r2SCAN+rVV10 gives a C atom (bonded to 2 H, C and Al; C-C 1.54 Å, C-Al 2.00 Å; one of 2 alike) of intact adsorbed Al(iBu)3 on SiO$_2$(101) (α-cristobalite, single SiOH: 4.9 nm⁻²) (adsorption density 0.61 nm⁻²) a shortest C-H bond distance of 1.10 Å, a largest bond length d(C–H) of 1.11 Å and a height relative to the topmost heavy atom of the surface before adsorption of 1.7 Å.

r2SCAN predicts that non-crystalline InGaZnO$_4$ (defects: none) (remark: such values missed their lab check, which had only other elements; a learned potential made the glass) has a site-averaged absolute QCC (C_Q) of In-115, mean across 8 quenched structures of 200 MHz, a lowest per-sample mean magnitude of the ¹¹⁵In nuclear quadrupole coupling constant C_Q across 8 quenched samples of 184 MHz, a ¹¹⁵In NMR quadrupolar coupling C_Q (mean absolute value, maximum over 8 melt-quench models) of 228 MHz and a scatter (1σ) of the mean size of the quadrupole coupling C_Q of ¹¹⁵In (over 8 quenched samples) of 15 MHz.